Computed values

Crystal & Symmetry & Case & Functional & Remark & Result \\
\hline
Zn3STe2 & P63mc & neutral S_Te center (site 1 of 2), 36 atoms per supercell & HSE06 hybrid DFT & - & average outward displacement of the defect's nearest neighbors -0.225 Å; maximum host-atom displacement 0.237 Å \\
Ba4SeTe3 & Pmmm & neutral V_Ba center (site 1 of 3), 32 atoms per supercell & r2SCAN+D3(BJ)-ATM & doubtful: the moment doesn't fit the electron count, so bands are partly filled on this k-mesh & M_tot per cell 1.048 Bohr magnetons; maximum spin magnetic moment on a single atom 0.282 Bohr magnetons \\
AuRhO2 (10-10) & P63/mmc & thickness t = 8.0 Å & HSE06 hybrid DFT & - & theoretical energy gap 0.97 eV \\
Pt3Pd2Cu & P-3m1 & - & EAM (force field) & - & compression modulus 241 GPa \\
PdZrAs2 & - & (100) film, about 8 Å thick (on the ordered crystal's own axes), with Pt for the outermost Pd & GGA-PBEsol & - & electronic DOS in a window of about ±0.2 eV centered on the Fermi energy 0.674 states/eV per atom \\
LaCuCdAs2 & P3m1 & - & HSE06 hybrid DFT & - & theoretical largest gap near E_F 0.533 eV; theoretical electronic gap between occupied and empty levels 0.533 eV \\
In3Ga2Al3P8 & Cm & Tl_In center (site 2 of 3), sublattice concentration 1/6 & vdW-DF2 & doubtful: it includes the strain energy of another functional's geometry & substitution energy 1.22 eV \\
La3RhAl3Ge2 (10-10) & P-62m & thickness t = 18.7 Å & r2SCAN+D3(BJ)-ATM+SOC & - & theoretical energy gap 0.00 eV \\
CdZn3Se2Te2 & Cm & - & GGA-PBEsol & - & average electron effective mass 0.08 mₑ \\
Zr4ZnO2 & P21/m & - & HSEsol & - & electronic DOS in a window of about ±0.4 eV centered on the Fermi energy 0.380 states/eV per atom \\
AlB2-type MoB2 & - & Zr_Mo center, sublattice concentration 1/18 & HSE06 hybrid DFT & - & substitution energy -2.41 eV \\
La8GeP3Te4 & R-3m & S_Te center (site 1 of 2), sublattice concentration 1/8 & r2SCAN meta-GGA & - & unit cell dimension a 8.781 Å; cell parameter along the c axis 22.14 Å; average distance from the dopant site to its 6 nearest neighbors 3.125 Å; relative change in volume per atom -1.642 % \\
Ti2MoGe6 (001) & C222 & thickness t = 20.1 Å & HSE12 & - & theoretical energy gap 0.00 eV \\
Ca4Pd2Au (10-11) & R-3m & thickness t = 12.7 Å & vdW-DF3-opt1 & doubtful: it includes the strain energy of another functional's geometry & surface energy σ 0.86 J/m² \\
Mg2Rh2Zn & P4/mbm & neutral Mg_i center, 40 atoms per supercell & r2SCAN+SOC & - & electronic DOS in a window of about ±0.4 eV centered on the Fermi energy 0.360 states/eV per atom \\
ScPtSn (11-20) & P63mc & thickness t = 9.0 Å & r2SCAN+SOC & - & surface energy σ 1.45 J/m² \\
Mo2IrCo & P4/mmm & - & PET-OMat-S (machine-learned potential) & - & Voigt–Reuss–Hill shear modulus 136.2 GPa; isotropic Young's modulus in the Voigt–Reuss–Hill (VRH) scheme 350.5 GPa; stiffness matrix element C11 521.8 GPa; stiffness matrix element C12 101.4 GPa; stiffness matrix element C13 200.1 GPa; stiffness matrix element C33 418.6 GPa \\
MgCu5 & P6/mmm & neutral V_Cu center (8-fold site), 36 atoms per supercell & r2SCAN+rVV10 & - & electronic DOS in a window of about ±0.4 eV centered on the Fermi energy 0.331 states/eV per atom \\
La3ScZn4 & P4/mmm & Ti_Sc center, sublattice concentration 1/4 & r2SCAN+SOC & - & electronic DOS in a window of about ±0.4 eV centered on the Fermi energy 0.927 states/eV per atom \\
BaPdAgSb2 & P4/nmm & neutral V_Ba center, 30-atom supercell, referenced to the pure elements & HSE06 hybrid DFT & doubtful: it includes the strain energy of another functional's geometry & energy of formation 4.34 eV \\
Ti2Ni2Zn3 (10-11) & R-3m & thickness t = 10.7 Å & HSE06 hybrid DFT & - & vacuum work function 3.32 eV \\
Sr2CuO2Cl2 & I4/mmm & Te_Cl center, sublattice concentration 1/10 & r2SCAN+SOC & doubtful & electronic DOS in a window of about ±0.4 eV centered on the Fermi energy 0.187 states/eV per atom \\
Mg2PbS3 (11-20) & P-3m1 & thickness t = 5.7 Å & r2SCAN meta-GGA & - & ionization energy 4.60 eV \\
ZnS2C2O6F6 & R-3 & sheet, 2 layers & rVV10 & doubtful & hole eff. mass (directional harmonic avg.) 1.935 mₑ \\